{"compound": "single oxygen vacancy with an added NH unit near the amorphous HfO2/amorphous In2O3 heterointerface", "system": "5.4 angstroms inside the HfO2 (amorphous) from interface 1", "method": "HSE06", "remark": "one site in one model; a metastable level; this method missed its lab check", "defect level (+1/0) above EV of a-In2O3 [eV]": 1.02}